Task: estimate the DFT-r2SCAN result for Rb3AuPb4 (space group Pmmn).
Answer: ion-clamped dielectric constant 11.8, ionic dielectric constant 3.67, optical refractive index 3.44, birefringence 1.534, reflectivity below the band gap 0.302 and electronic polarizability 62.0 Å³ per formula unit

Q: What does HSE06+SOC give for tin telluride (SnTe) (space group No. 62)?
A: The intrinsic carrier concentration at room temperature is 7.8e+15 cm⁻³, the intrinsic carrier concentration at 600 K is 7.8e+17 cm⁻³ and the intrinsic carrier concentration at 900 K is 4.8e+18 cm⁻³.